Mo(CO)6 adsorbed on a full inhibitor layer of N,N-dimethylaniline (bound by PhNMe2 → C8H10N* + ½ H2; 2.2 per nm²), less one molecule per cell, on bare TiN(100) (1.78 nm² cell) was studied in r2SCAN+rVV10 (remark: not checked against measurements; its electronic state is in doubt), where its molecular E_ads, negative for exothermic adsorption equals -1.69 eV.
Within optB88-vdW//r2SCAN+rVV10, (1,3-cyclohexadiene)(p-cymene)ruthenium adsorbed on a-Ta2O5 with a surface OH coverage of 4.7 per nm² (1.27 nm² supercell) (remark: not checked against measurements; one patch of a glass that a learned potential made; the slab has a lower form) is found to have a molecular E_ads, negative for exothermic adsorption of -1.63 eV.
Within optB88-vdW//r2SCAN+rVV10, HfCl4 adsorbed on a full inhibitor layer of butanethiol (bound by BuSH → C4H9S* + ½ H2; 5.6 per nm²) on bare Cu(110) surface (1.08 nm² supercell) (remark: not checked against measurements) is found to have a molecular E_ads, negative for exothermic adsorption of -0.45 eV.
Within ωB97M-V//r2SCAN+rVV10, bis(ethylcyclopentadienyl)ruthenium adsorbed on a full inhibitor layer of (dimethylamino)trimethylsilane (bound by SiMe3(NMe2) + H* → SiC3H9* + C2H7N; 3.1 per nm²), less one molecule per cell, on hydroxylated monoclinic HfO2(-111) slab with a terminal OH density of 2.3 nm⁻² and a bridging OH density of 2.3 nm⁻² (1.31 nm² supercell) (remark: not checked against measurements; the reference layer relaxed to a lower form) is found to have a molecular E_ads, negative for exothermic adsorption of -0.91 eV.